According to r²SCAN+rVV10 with spin–orbit coupling, Se adatom defect on a suspended 1T-HfSe2 monolayer (remark: one charge is never the lowest in HSE06 (negative U); such values missed their lab check) has an acceptor level (-1/0) above Ev of 1.27 eV, an acceptor level (-1/0) below Ec of -0.49 eV, a charge-state transition energy E(0/-1) on the absolute vacuum scale of -4.44 eV, a double acceptor level (-2/-1) above Ev of 0.75 eV, a double acceptor level (-2/-1) below Ec of 0.03 eV and a charge-state transition energy E(-1/-2) on the absolute vacuum scale of -4.97 eV.